First-principles data

bare monoclinic HfO2(-111), surface Hf atom (bonded to 6 O, and to N of the adsorbate; 1.3 Å below the adsorbate-free surface's top heavy atom) beside reacted trisilylamine (split into SiH3 (on O) and H6NSi2 (on Hf)), coverage 0.76 per nm² | r2SCAN ΔSCF on r2SCAN+rVV10 geometries (remark: its lab check passed, but had no case like this; its calibration, in a metal, may not carry over; other products may be lower; less sure for a transition metal in a compound) | Hf 4f7/2 XPS peak position on a binding-energy scale zeroed at the adsorbate-free surface's vacuum level and calibrated with one measured line: 21.33 eV